We ran r2SCAN+rVV10 on monoclinic In$_6$ICl$_5$ [C2/m] and found that its closest In–Cl contact distance is 2.92 angstrom and its closest In–I contact distance is 3.41 angstrom.
We ran r2SCAN+U on Ca3Mn2O6 [I4/mmm] and found that its closest Mn–O contact distance is 1.88 angstrom and its closest Ca–O contact distance is 2.22 angstrom.
We ran DFT (r2SCAN) on monoclinic intermetallic Fe$_5$Rh [C2/m] and found that its shortest Fe–Fe distance is 2.47 angstrom and its closest Fe–Rh contact distance is 2.54 angstrom.
We ran r2SCAN+U on orthorhombic bismuth chromium oxide BiCrO$_4$ [Cmmm] and found that its closest Cr–O contact distance is 1.97 angstrom and its closest Bi–O contact distance is 2.07 angstrom.
We ran DFT (r2SCAN) on orthorhombic intermetallic Mg$_3$Hf$_2$In$_3$ [Pmmm] and found that its closest Hf–In contact distance is 3.05 angstrom, its shortest Mg–Mg distance is 3.05 angstrom and its closest Mg–In contact distance is 3.07 angstrom.
We ran DFT (r2SCAN) on orthorhombic intermetallic Ti$_2$Sn [Pnma] and found that its closest Ti–Sn contact distance is 2.85 angstrom.
We ran DFT (r2SCAN) on orthorhombic intermetallic Sc$_3$Ni$_3$Zn$_8$ [Immm] and found that its closest Ni–Zn contact distance is 2.38 angstrom, its shortest Zn–Zn distance is 2.44 angstrom, its closest Sc–Ni contact distance is 2.68 angstrom and its closest Sc–Zn contact distance is 2.85 angstrom.
We ran r2SCAN+U+rVV10 on monoclinic cesium calcium iron iodide Cs$_2$CaFeI$_6$ [C2/m] and found that its closest Fe–I contact distance is 2.88 angstrom, its closest Ca–I contact distance is 3.06 angstrom and its closest Cs–I contact distance is 4.05 angstrom.
When ThCr2Si2-type PrNi$_2$As$_2$ is calculated with DFT (r2SCAN), the closest Ni–As contact distance is 2.35 angstrom and the closest Pr–As contact distance is 3.20 angstrom.
We ran r2SCAN+rVV10 on monoclinic lead mercury indium iodide PbHgIn$_2$I$_4$ [C2/m] and found that its closest Pb–I contact distance is 3.20 angstrom and its closest Hg–In contact distance is 3.23 angstrom.
We ran r2SCAN+rVV10 on triclinic C$_{11}$H$_9$BrN$_2$O$_2$ [P$\bar{1}$] and found that its closest H–N contact distance is 1.02 angstrom, its closest H–O contact distance is 1.03 angstrom, its closest C–H contact distance is 1.08 angstrom, its closest C–N contact distance is 1.16 angstrom, its closest C–O contact distance is 1.25 angstrom and its shortest C–C distance is 1.38 angstrom.
We ran r2SCAN+rVV10 on PdPaBr6 [C2/m] and found that its closest Pd–Br contact distance is 2.61 angstrom and its closest Pa–Br contact distance is 2.67 angstrom.
When orthorhombic hafnium tantalum nitride Hf$_3$TaN [Pmn2$_1$] is calculated with DFT (r2SCAN), the closest Ta–N contact distance is 2.15 angstrom and the closest Hf–N contact distance is 2.22 angstrom.
When trigonal yttrium manganese protactinium oxide YMnPaO$_6$ [P312] is calculated with r2SCAN+U, the closest Mn–O contact distance is 1.93 angstrom, the closest Pa–O contact distance is 2.20 angstrom and the closest Y–O contact distance is 2.22 angstrom.
When La4Ge2Sb [I-42d] is calculated with DFT (r2SCAN), the closest La–Ge contact distance is 3.06 angstrom and the closest La–Sb contact distance is 3.22 angstrom.
We ran DFT (r2SCAN) on tetragonal intermetallic Nb$_2$Ir$_9$Cu [P4/mmm] and found that its closest Nb–Ir contact distance is 2.69 angstrom, its closest Ir–Cu contact distance is 2.72 angstrom and its shortest Ir–Ir distance is 2.72 angstrom.